{"formula": "AuZn2", "sg": "C2/m, no. 12", "xc": "PBEsol", "mean distance from the Zn site to its 12 nearest neighbours [Å]": 2.772}
{"formula": "Ag6Zn", "sg": "C2/m, no. 12", "xc": "r2SCAN", "mean distance from the Zn site to its 12 nearest neighbours [Å]": 2.860}
{"formula": "Zn2CoNi", "sg": "C2/m, no. 12", "xc": "r2SCAN", "mean distance from the Zn site to its 12 nearest neighbours [Å]": 2.564}